formula & symmetry & system & theory & remark & electric quadrupole coupling eQV_zz/h of the antimony-121 nucleus [MHz] \\
\hline
cubic yttrium oxide & Ia-3 & Sb-for-Y substitution, charge -3, spin 1/2, on the Y site with 6 O at a mean 2.28 Å, about C2 symmetry, nucleus: Sb with 2 O at 2.15 to 2.16 Å, part of the defect and with the most spin & r2SCAN on HSE06 geometries & this charge is never the stable one; the sign means little, as η is near 1 & 818 \\